DFT results

monoclinic ordered AlSb0.8P0.2 [No. 9] by r2SCAN+rVV10 => density 3.99 g/cm³, energy above competing phases 31 meV/atom, cohesive energy 3.65 eV/atom